Simulation summary

Within SevenNet-l3i5 (machine-learned potential), AlCo6Mo in P-6m2 (-1.6% biaxial strain in the (11-20) plane) is found to have an E_strain of 4.858 meV atom⁻¹ and an average in-plane stress (tensile positive) of -4.187 GPa.
Within DFT-PBE, Bi2O4RbTl in C2 (+2% uniaxial strain along [100]) is found to have an E_strain of 0.705 meV atom⁻¹ and a uniaxial stress (tension positive) of 0.465 GPa.
demicheleite-(Br) (BiBrS) (+3.6% uniaxial strain along [010], other dimensions held) was studied in PBE+D3(BJ), where its E_strain equals 6.372 meV atom⁻¹ and its uniaxial stress (tension positive) equals 2.096 GPa.
InGaSeTe in P-6m2 (+1.2% uniaxial strain along [11-20]) was studied in PBE+D3(BJ), where its E_strain equals 0.662 meV atom⁻¹ and its uniaxial stress (tension positive) equals 0.662 GPa.
Within optB88-vdW, gamma-P3N5 in Imm2 (-1.2% uniaxial strain along [001]) is found to have an E_strain of 0.757 meV atom⁻¹ and a uniaxial stress (tension positive) of -2.214 GPa.
As2AuCoS2 in P21 (+3% biaxial strain in the (010) plane, other dimensions held) was studied in PET-OMat-S (machine-learned potential), where its E_strain equals 20.15 meV atom⁻¹ and its average in-plane stress (tensile positive) equals 5.713 GPa.
Within DFT (LDA), Mg2CdZnO4 in P3m1 (+3.6% biaxial strain in the (11-20) plane, other dimensions held) is found to have an E_strain of 26.78 meV atom⁻¹ and an average in-plane stress (tensile positive) of 8.868 GPa.
Ni3S2 in R32 (+3.6% biaxial strain in the (11-20) plane, other dimensions held) was studied in PET-MAD-S 1.6 (machine-learned potential), where its E_strain equals 28.76 meV atom⁻¹ and its average in-plane stress (tensile positive) equals 8.901 GPa.